Calculated properties

monoclinic ZnTiNb2O8 [P2, no. 3] by r²SCAN+rVV10 -> net magnetic moment μ 0.0 μB/atom
KTbO2 [R-3m] by r²SCANh (remark: 4f moments left out) -> net magnetic moment μ 0.0 μB/atom
α-quartz-type FePO4 [P3121] by r²SCAN+U -> net magnetic moment μ 0.0 μB/atom
tetragonal BaSr4Ti5O15 [P4/mmm, no. 123] by HSE06 -> net magnetic moment μ 0.0 μB/atom